At the r²SCAN level, Ca2AsH (space group P4/nmm) shows an electron density of states mass of 0.97 m_e, an effective density of conduction states at 300 K of 2.4e+19 per cm³, a distance to the next conduction band of 0.00 eV, a hole mass of 0.57 m_e, a hole density of states mass of 1.3 m_e and an effective density of valence states at 300 K of 3.5e+19 per cm³.
According to r²SCAN+U, Rb2NiRhF6 (space group I4/mmm) has an electron density of states mass of 4.0 m_e, an effective density of conduction states at 300 K of 2e+20 per cm³, a distance to the next conduction band of its spin of 0.43 eV, a hole mass of 2.1 m_e, a hole density of states mass of 4.9 m_e and an effective density of valence states at 300 K of 2.7e+20 per cm³.